Computed values

Formula; System; Theory; Theoretical E_g [eV]; experimental value
clausthalite (PbSe); -1.6% biaxial strain in the (001) plane; GW (G0W0@PBE); 0.7; unstrained PbSe (cubic, Fm-3m): band gap 0.28 eV